DFT results

With r2SCAN meta-GGA, we obtain for TaN (space group Fm-3m) (remark: not checked against measurements) a bulk ballistic conductance per unit area along [001] at room temperature of 1.49 ×10¹⁵ S/m².